First-principles data

| Crystal | Symmetry | Case | Method | Remark | Result |
|---|---|---|---|---|---|
| Sc₃Co₆ZnIn₂ | C2/m | - | PET-OMat-S (machine-learned potential) | without LO-TO splitting | highest phonon wavenumber at q = 0 (without LO–TO splitting) 266 1/cm |
| MnNiO2 | Cmmm | on the lattice of MgNiO2 | GGA-PBEsol | - | magnetization M 1.08 μB per atom |
| K2Ag2ThS4 | C2/m | +1.6% uniaxial strain along [100], other dimensions held | SevenNet-0 (machine-learned potential) | - | wavenumber of the lowest-lying optical phonon at the Brillouin zone centre (negative if imaginary) 47.01 1/cm |
| Hf₂RhCu₃ | P4mm | under 16 GPa pressure | PET-OMat-S (machine-learned potential) | without LO-TO splitting | highest phonon wavenumber at q = 0 (without LO–TO splitting) 227 1/cm |